PbCuF₆ (lead copper fluoride) in P1̄ was studied in r2SCAN+U+rVV10, where its shear modulus equals 20 GPa and its Young's modulus equals 50 GPa.
La2Sn2O7 in P21/c was studied in r2SCAN, where its shear modulus equals 42 GPa and its Young's modulus equals 98 GPa.
Within r2SCAN, Nb2Te2Se in C2/m is found to have a shear modulus of 38 GPa and a Young's modulus of 91 GPa.
SrCd₂As₂ (strontium cadmium arsenide) in P3̄m1 was studied in r2SCAN, where its shear modulus equals 32 GPa and its Young's modulus equals 79 GPa.
TmAl₃(BO₃)₄ in R32 was studied in r2SCAN+rVV10, where its shear modulus equals 95 GPa and its Young's modulus equals 248 GPa.
CaAgP in P63/mmc was studied in r2SCAN, where its shear modulus equals 38 GPa and its Young's modulus equals 95 GPa.
Ga₇Si₈AsO₂₈ in P1 was studied in r2SCAN, where its shear modulus equals 64 GPa and its Young's modulus equals 163 GPa.
famatinite In₀.₂₅Ga₀.₇₅As was studied in r2SCAN, where its shear modulus equals 42 GPa and its Young's modulus equals 104 GPa.
Bi₄O₇ (bismuth oxide) in P1̄ was studied in r2SCAN, where its shear modulus equals 41 GPa and its Young's modulus equals 105 GPa.
Zr₅Pb₃ intermetallic in P6₃/mcm was studied in PBEsol, where its shear modulus equals 42 GPa and its Young's modulus equals 112 GPa.
Within r2SCAN, Mn5Co in Cmmm is found to have a shear modulus of 62 GPa and a Young's modulus of 153 GPa.
IrZn intermetallic in P6̄m2 was studied in r2SCAN, where its shear modulus equals 110 GPa and its Young's modulus equals 285 GPa.